tetragonal Si$_{3}$C [P$\bar{4}$m2, no. 115], neutral V$_{C}$ center, (001)-oriented, in-plane biaxial strain of +1.2%, supercell size 32 atoms; DFT-PBEsol; average outward displacement of the defect's nearest neighbors: -0.040 Å; maximum displacement of a host atom from its unrelaxed position: 0.362 Å
NbRu3Al2 [Cmmm], neutral Ru-on-Nb antisite, 24-atom cell; DFT-PBEsol; average outward displacement of the defect's nearest neighbors: 0.003 Å; maximum displacement of a host atom from its unrelaxed position: 0.070 Å
trigonal In$_{4}$Se$_{3}$S [P3m1, no. 156], neutral V$_{Se}$ center (site 1 of 3), 32-atom simulation cell; PBE+D3(BJ); average outward displacement of the defect's nearest neighbors: -0.261 Å; maximum displacement of a host atom from its unrelaxed position: 0.266 Å
rhombohedral CsGeI$_{3}$, neutral V$_{Cs}$ center, 45-atom simulation cell; DFT-r2SCAN; average outward displacement of the defect's nearest neighbors: 0.090 Å; maximum displacement of a host atom from its unrelaxed position: 0.165 Å
monoclinic Ge$_{3}$Si$_{3}$N$_{8}$ [C2, no. 5], neutral V$_{Si}$ center (site 1 of 2), 28-atom simulation cell; DFT-PBEsol; average outward displacement of the defect's nearest neighbors: 0.076 Å; maximum displacement of a host atom from its unrelaxed position: 0.187 Å
trigonal Pt$_{3}$TeSe$_{5}$ [P3m1, no. 156], neutral Se$_{Te}$ center, 36-atom simulation cell; r2SCAN+D3(BJ); average outward displacement of the defect's nearest neighbors: -0.046 Å; maximum displacement of a host atom from its unrelaxed position: 0.124 Å
rhombohedral MgZnO$_{2}$ [R3m, no. 160], neutral V$_{Zn}$ center, 28-atom simulation cell; DFT-PBE; average outward displacement of the defect's nearest neighbors: 0.244 Å; maximum displacement of a host atom from its unrelaxed position: 0.275 Å
hexagonal InGaS$_{2}$ [P$\bar{6}$m2, no. 187], neutral V$_{Ga}$ center, 32-atom simulation cell; PBE+D3(BJ); average outward displacement of the defect's nearest neighbors: 0.105 Å
trigonal Hf$_{2}$SSe$_{2}$Te [P3m1, no. 156], neutral V$_{S}$ center, 24-atom simulation cell; PBE+D3(BJ); average outward displacement of the defect's nearest neighbors: 0.032 Å; maximum displacement of a host atom from its unrelaxed position: 0.036 Å
rhombohedral CrF$_{3}$ [R$\bar{3}$c, no. 167], neutral V$_{Cr}$ center, 32-atom simulation cell; DFT-PBE; average outward displacement of the defect's nearest neighbors: 0.171 Å; maximum displacement of a host atom from its unrelaxed position: 0.187 Å
Na2FeZnAs2 [P-4m2], neutral Fe vacancy, 24-atom cell; DFT-PBEsol (remark: not the ground state); average outward displacement of the defect's nearest neighbors: -0.005 Å; maximum displacement of a host atom from its unrelaxed position: 0.089 Å
tetragonal CoNiSi$_{4}$ [P4/mmm, no. 123], neutral Si$_{Ni}$ center, 24-atom simulation cell; DFT-PBE; average outward displacement of the defect's nearest neighbors: 0.093 Å; maximum displacement of a host atom from its unrelaxed position: 0.093 Å
monoclinic Co$_{3}$NiSi$_{8}$ [C2/m, no. 12], neutral V$_{Co}$ center (site 1 of 2), 36-atom simulation cell; DFT-PBEsol; average outward displacement of the defect's nearest neighbors: -0.069 Å; maximum displacement of a host atom from its unrelaxed position: 0.126 Å
orthorhombic Fe$_{6}$Co$_{3}$PdNi$_{2}$ [Cmmm, no. 65], neutral Pd$_{Fe}$ center (next to 4 Co, 4 Fe, 2 Ni and 2 Pd), 24-atom simulation cell; DFT-PBEsol; average outward displacement of the defect's nearest neighbors: 0.030 Å; maximum displacement of a host atom from its unrelaxed position: 0.082 Å
monoclinic Ga$_{2}$AlAs$_{3}$ [Pm, no. 6], neutral V$_{As}$ center (site 5 of 6), 24-atom simulation cell; DFT-PBE; average outward displacement of the defect's nearest neighbors: -0.125 Å; maximum displacement of a host atom from its unrelaxed position: 0.410 Å
trigonal LaLuO$_{3}$ [P$\bar{3}$m1, no. 164], neutral V$_{Lu}$ center, 30-atom simulation cell; DFT-PBEsol; average outward displacement of the defect's nearest neighbors: 0.211 Å; maximum displacement of a host atom from its unrelaxed position: 0.398 Å
monoclinic Li$_{4}$GeSiS$_{6}$ [Cm, no. 8], neutral V$_{S}$ center (site 3 of 4), 36-atom simulation cell; DFT-PBE; average outward displacement of the defect's nearest neighbors: -0.064 Å; maximum displacement of a host atom from its unrelaxed position: 0.632 Å
rhombohedral ScGaN$_{2}$ [R$\bar{3}$m, no. 166], neutral V$_{Ga}$ center, 28-atom simulation cell; DFT-PBEsol; average outward displacement of the defect's nearest neighbors: 0.146 Å; maximum displacement of a host atom from its unrelaxed position: 0.152 Å
monoclinic ScGa$_{2}$Al$_{3}$N$_{6}$ [Cm, no. 8], neutral V$_{Ga}$ center (site 1 of 2), 36-atom simulation cell; DFT-PBEsol; average outward displacement of the defect's nearest neighbors: 0.181 Å; maximum displacement of a host atom from its unrelaxed position: 0.272 Å
monoclinic MgZn$_{2}$S$_{3}$ [Cm, no. 8], neutral V$_{Zn}$ center (site 1 of 4), 36-atom simulation cell; DFT-PBE; average outward displacement of the defect's nearest neighbors: 0.066 Å; maximum displacement of a host atom from its unrelaxed position: 0.127 Å
cubic Ta$_{3}$Nb [Fm$\bar{3}$m, no. 225], neutral Nb$_{Ta}$ center (next to 4 Nb and 4 Ta), 32-atom simulation cell; DFT-PBEsol; average outward displacement of the defect's nearest neighbors: -0.011 Å; maximum displacement of a host atom from its unrelaxed position: 0.019 Å
rhombohedral TlBiS$_{2}$ [R$\bar{3}$m, no. 166], neutral V$_{Bi}$ center, (0001)-oriented, in-plane biaxial strain of +1.5%, supercell size 28 atoms; DFT-PBE; average outward displacement of the defect's nearest neighbors: 0.309 Å; maximum displacement of a host atom from its unrelaxed position: 0.315 Å
InGa2Al3N6 [Cm], neutral Al-on-Ga antisite (site 2 of 2), 36-atom cell; DFT-PBE; average outward displacement of the defect's nearest neighbors: -0.055 Å; maximum displacement of a host atom from its unrelaxed position: 0.062 Å
CaPbB4C4 [I422], neutral Pb-on-Ca antisite, 40-atom cell; DFT-PBE; average outward displacement of the defect's nearest neighbors: 0.053 Å; maximum displacement of a host atom from its unrelaxed position: 0.079 Å
ScInAl2O6 [R3], neutral Al-on-Sc antisite, 40-atom cell; DFT-PBE; average outward displacement of the defect's nearest neighbors: -0.119 Å; maximum displacement of a host atom from its unrelaxed position: 0.179 Å
monoclinic VSeO$_{4}$ [P2$_{1}$/c, no. 14], neutral v$_{Se}$ center, 48-atom simulation cell; DFT-r2SCAN; average outward displacement of the defect's nearest neighbors: 0.128 Å; maximum displacement of a host atom from its unrelaxed position: 0.320 Å
rhombohedral Mg$_{4}$ZnO$_{5}$ [R$\bar{3}$m, no. 166], neutral V$_{O}$ center (site 2 of 3), 40-atom simulation cell; DFT-PBEsol; average outward displacement of the defect's nearest neighbors: 0.014 Å; maximum displacement of a host atom from its unrelaxed position: 0.016 Å
rhombohedral LaOF, neutral V$_{La}$ center, 24-atom simulation cell; DFT-r2SCAN; average outward displacement of the defect's nearest neighbors: 0.148 Å; maximum displacement of a host atom from its unrelaxed position: 0.252 Å
rhombohedral ScGa$_{3}$O$_{6}$ [R3, no. 146], neutral Sc$_{Ga}$ center (site 3 of 3), 40-atom simulation cell; DFT-PBE; average outward displacement of the defect's nearest neighbors: 0.070 Å; maximum displacement of a host atom from its unrelaxed position: 0.092 Å
Rh2As [Fm-3m], neutral Rh-on-As antisite, 24-atom cell; DFT-r2SCAN; average outward displacement of the defect's nearest neighbors: 0.064 Å; maximum displacement of a host atom from its unrelaxed position: 0.064 Å
trigonal HfSSe [P3m1, no. 156], neutral V$_{Se}$ center, 27-atom simulation cell; r2SCAN+D3(BJ); average outward displacement of the defect's nearest neighbors: 0.305 Å; maximum displacement of a host atom from its unrelaxed position: 0.305 Å
fergusonite LuTaO$_{4}$ [C2/c, no. 15], neutral V$_{Ta}$ center, 24-atom simulation cell; DFT-PBE; average outward displacement of the defect's nearest neighbors: 0.210 Å; maximum displacement of a host atom from its unrelaxed position: 0.335 Å